According to HSE06+D3(BJ), C18H8N4O2 (C2/m) (+2% uniaxial strain along [100], other dimensions held) has a calculated E$_{g}$ (direct) of 2.869 eV.